Within r2SCAN meta-GGA, interstitial oxygen near the interface of SiO2 with Si0.5Ge0.5(001) pseudomorphically strained to Si (0.4 Å into the Si0.5Ge0.5 from interface 1, bonded to 1 Ge + 1 Si at charge 0) (remark: one site in one model; shallow levels aren't counted; includes a wider rearrangement of the stack) is found to have a stable charge across the gap of Si0.5Ge0.5 of 0.00 e.